crystal  space group  system  method  remark  result
P (phosphorus)  Amm2, no. 38  neutral Va_P defect (site 1 of 4), 24-atom simulation cell  LDA  doubtful  cell spin magnetic moment 0.021 μ_B; largest single-site spin moment (m_max) 0.002 μ_B
SnSi2Ge3  P63mc, no. 186  neutral Va_Si defect (site 2 of 2), 36-atom simulation cell  LDA  -  cell spin magnetic moment 0.000 μ_B; largest single-site spin moment (m_max) 0.000 μ_B
orthorhombic lead(II) oxide  -  Ir_Pb defect, 1 in every 16 substituted  r2SCAN+rVV10  -  cell spin magnetic moment 1 μ_B; largest single-site spin moment (m_max) 0.544 μ_B
FePt2Ni  P4/mmm  Sn substituting for Ni, 1 in 8  MS1  doubtful  cell spin magnetic moment 39.71 μ_B